| Compound | Space group | Method | Result |
|---|---|---|---|
| Ba<sub>8</sub>Rh<sub>2</sub>Pt | No. 12 | the Boltzmann equation for a metal (on r2SCAN's electron-phonon coupling, with PBEsol's spin-orbit correction) | r2SCAN electron mean free path at 300 K, including any spin-orbit correction 6.4 nm; ρ<sub>ph</sub>(300 K) 77.23 μΩ·cm; ρ(300 K) for 8 nm × 8 nm wire (r2SCAN, SOC-corrected where applicable) 133.8 μΩ·cm; Drude momentum relaxation time of electrons at 300 K in r2SCAN, with any spin-orbit coupling correction included 18.5 fs; ratio of worst-direction to best-direction resistivity in r2SCAN, after any SOC correction 1.57; minimum over directions of the phonon-limited resistivity ρ at 300 K (r2SCAN, with SOC correction if any) 59.07 μΩ·cm |
| Sc<sub>2</sub>TcCu | No. 51 | phonons alone in r2SCAN, at 300 K | r2SCAN electron mean free path at 300 K, including any spin-orbit correction 4.2 nm; phonon-limited electrical resistivity at 300 K (r2SCAN, including any spin-orbit correction) 35.87 μΩ·cm |
| Y<sub>3</sub>Cu<sub>2</sub>Al<sub>7</sub> | No. 166 | phonons alone in r2SCAN, at 300 K | r2SCAN electron mean free path at 300 K, including any spin-orbit correction 9.3 nm; ρ<sub>ph</sub>(300 K) 21.82 μΩ·cm |
| La<sub>2</sub>GaGe<sub>2</sub> | No. 12 | phonons alone in r2SCAN, at 300 K | r2SCAN electron mean free path at 300 K, including any spin-orbit correction 7.6 nm; phonon-limited electrical resistivity at 300 K (r2SCAN, including any spin-orbit correction) 84.65 μΩ·cm |
| Li<sub>3</sub>Pd<sub>4</sub>Be<sub>16</sub>Al | No. 160 | phonons alone in r2SCAN, at 300 K | r2SCAN electron mean free path at 300 K, including any spin-orbit correction 12.0 nm; ρ<sub>ph</sub>(300 K) 26.13 μΩ·cm |
| Sc<sub>4</sub>GaO | No. 63 | phonons alone in r2SCAN, at 300 K | r2SCAN electron mean free path at 300 K, including any spin-orbit correction 2.7 nm; phonon-limited electrical resistivity at 300 K (r2SCAN, including any spin-orbit correction) 99.39 μΩ·cm |
| ReTcB<sub>4</sub> | No. 25 | the Boltzmann equation for a metal (on r2SCAN's electron-phonon coupling, with PBEsol's spin-orbit correction) | r2SCAN electron mean free path at 300 K, including any spin-orbit correction 6.3 nm; phonon-limited electrical resistivity at 300 K (r2SCAN, including any spin-orbit correction) 18.85 μΩ·cm; ρ(300 K) for 8 nm × 8 nm wire (r2SCAN, SOC-corrected where applicable) 27.3 μΩ·cm; Drude momentum relaxation time of electrons at 300 K in r2SCAN, with any spin-orbit coupling correction included 8.2 fs; ratio of worst-direction to best-direction resistivity in r2SCAN, after any SOC correction 1.38; minimum over directions of the phonon-limited resistivity ρ at 300 K (r2SCAN, with SOC correction if any) 16.75 μΩ·cm |
| Fe<sub>5</sub>AlSi<sub>4</sub> | No. 123 | phonons alone in r2SCAN, at 300 K | r2SCAN electron mean free path at 300 K, including any spin-orbit correction 45.9 nm; ρ<sub>ph</sub>(300 K) 4.42 μΩ·cm |